First-principles data

crystal	functional	remark	result
fcc Au (111)/cubic CeO2 (111) stack	r2SCAN+rVV10	this method failed a lab check: work of separation	work of separation 0.788 J/m^2
Pmc21 AlGaN2(100) [wurtzite (11-20)] on Fd-3m MgAl2O4(111)	r2SCAN+rVV10	-	work of separation 2.24 J/m^2
cubic CaO (100)/hexagonal InGaO3 (10-12) stack	r2SCAN+rVV10	-	work of separation 1.35 J/m^2; d_min (film–substrate) 2.12 Å; interfacial dipole shift -2.79 eV
tetragonal Bi2OS2 (001)/zinc-blende BeTe (100) stack	r2SCAN+rVV10	-	work of separation 0.717 J/m^2; d_min (film–substrate) 2.10 Å; interfacial dipole shift -1.68 eV
cubic Ir (111)/rutile RuO2 (101) stack	r2SCAN+rVV10	-	work of separation 2.57 J/m^2; d_min (film–substrate) 1.98 Å; ΔΦ (Ir relative to RuO2) 0.295 eV
cubic RbF (100)/orthorhombic AlInN2 (100) [wurtzite (11-20)] stack	r2SCAN+rVV10	-	work of separation 1.09 J/m^2; d_min (film–substrate) 1.90 Å; interfacial dipole shift -5.84 eV
hexagonal BN (0001)/hexagonal CuI (0001)A stack	r2SCAN+rVV10	-	work of separation 0.278 J/m^2; d_min (film–substrate) 2.29 Å; interfacial dipole shift -0.874 eV
Fm-3m CaF2(110) on Pm-3m SrTiO3(110)	r2SCAN+rVV10	-	work of separation 0.946 J/m^2; d_min (film–substrate) 2.24 Å; interfacial dipole shift -1.41 eV
Fm-3m KCl(100) on F-43m ZnTe(100)	r2SCAN+rVV10	-	work of separation 0.344 J/m^2; d_min (film–substrate) 2.50 Å; interfacial dipole shift -1.39 eV
Ca (001) on top of MoC (10−10) (tungsten carbide structure)	r2SCAN+rVV10	-	work of separation 2.53 J/m^2; work of adhesion (capped at twice the metal surface energy) 1.10 J/m^2; contact angle (CA) 0 degrees; interfacial spacing d 1.99 Å
hexagonal AcCl3 (10-10)/tetragonal TeO2 (100) stack	r2SCAN+rVV10	-	work of separation 0.601 J/m^2; d_min (film–substrate) 2.44 Å; interfacial dipole shift 1.85 eV
hexagonal YCu5 (0001)/cubic CdF2 (111) stack	r2SCAN+rVV10	this method failed a lab check: work of separation	work of separation 1.54 J/m^2
cubic Sr3SnO (100)/CsCl-type PrHg (100) stack	r2SCAN+rVV10	-	work of separation 1.50 J/m^2; d_min (film–substrate) 3.32 Å; ΔΦ (Sr3SnO relative to PrHg) 0.242 eV
Pm-3m TmMg(111) on R-3m CdCl2(0001)	r2SCAN+rVV10	this method failed a lab check: work of separation	work of separation 1.51 J/m^2
cubic NaBr (100)/tetragonal PrOBr (001) stack	r2SCAN+rVV10	-	work of separation 0.357 J/m^2; d_min (film–substrate) 2.91 Å; interfacial dipole shift -0.304 eV
P63mc ZnO(11-20) on I-42d CaGeN2(001)	r2SCAN+rVV10	-	work of separation 2.68 J/m^2; d_min (film–substrate) 1.87 Å; interfacial dipole shift 1.71 eV
anti-ThCr2Si2-type Gd2BiO2 (103)/cubic ZrN (100) stack	r2SCAN+rVV10	-	work of separation 1.48 J/m^2; d_min (film–substrate) 2.12 Å; ΔΦ (Gd2BiO2 relative to ZrN) 1.55 eV
Fm-3m Xe(111) on P-3m1 SrMg2As2(0001)	r2SCAN+rVV10	-	work of separation 0.171 J/m^2; d_min (film–substrate) 3.43 Å; interfacial dipole shift -0.854 eV
I4/mmm SnF4(001) on P-4m2 Ga2AsP(001) [zincblende (100)]	r2SCAN+rVV10	-	work of separation 0.566 J/m^2; d_min (film–substrate) 2.08 Å; interfacial dipole shift 1.77 eV
trigonal MgCl2 (0001)/ε-GaSe (0001) stack	r2SCAN+rVV10	-	work of separation 0.213 J/m^2; d_min (film–substrate) 3.85 Å; interfacial dipole shift -0.0397 eV
tetragonal Ca4As2O (001)/cubic Ge (100) stack	r2SCAN+rVV10	-	work of separation 0.962 J/m^2; d_min (film–substrate) 2.58 Å; interfacial dipole shift -1.66 eV
tetragonal SnF4 (001)/cubic AlAs (110) stack, fit 2	r2SCAN+rVV10	-	work of separation 1.01 J/m^2; d_min (film–substrate) 1.67 Å; interfacial dipole shift 1.86 eV
tetragonal Sr2TiO4 (001)/tetragonal Cu2ZnGeSe4 (001) stack	r2SCAN+rVV10	-	work of separation 0.863 J/m^2; d_min (film–substrate) 1.91 Å; interfacial dipole shift -1.94 eV
cubic Li3Sb (111)/trigonal SrMg2Bi2 (0001) stack	r2SCAN+rVV10	-	work of separation 1.19 J/m^2; d_min (film–substrate) 2.84 Å; interfacial dipole shift -0.689 eV
P6/mmm TiB2(0001) on P63/mmc NiSb(10-10), fit 2	r2SCAN+rVV10	-	work of separation 3.08 J/m^2; d_min (film–substrate) 2.57 Å; ΔΦ (TiB2 relative to NiSb) 0.165 eV
4H-CdBr2 (0001) [4H polytype]/rhombohedral CdCl2 (0001) stack	r2SCAN+rVV10	-	work of separation 0.215 J/m^2; d_min (film–substrate) 3.79 Å; interfacial dipole shift 0.0693 eV
orthorhombic La2TiO5 (001)/tetragonal CuGaSe2 (110) stack	r2SCAN+rVV10	-	work of separation 1.17 J/m^2; d_min (film–substrate) 1.83 Å; interfacial dipole shift -2.03 eV
rutile IrO2 (110)/cubic RbCl (100) stack	r2SCAN+rVV10	this method failed a lab check: work of separation	work of separation 0.739 J/m^2
tetragonal ZrAl3 (001)/rock-salt LiH (100) stack	r2SCAN+rVV10	this method failed a lab check: work of separation	work of separation 1.27 J/m^2
orthorhombic MgSiN2 (010)/orthorhombic Ta3N5 (110) stack	r2SCAN+rVV10	-	work of separation 2.00 J/m^2; d_min (film–substrate) 1.73 Å; interfacial dipole shift -0.183 eV
zinc-blende ZnTe (110)/orthorhombic CsS (101) stack, fit 2	r2SCAN+rVV10	-	work of separation 0.144 J/m^2; d_min (film–substrate) 3.85 Å; interfacial dipole shift 0.870 eV
C2/c Li3TaO4(001) on P42/ncm AuBr(001)	r2SCAN+rVV10	-	work of separation 0.267 J/m^2; d_min (film–substrate) 3.20 Å; interfacial dipole shift 0.297 eV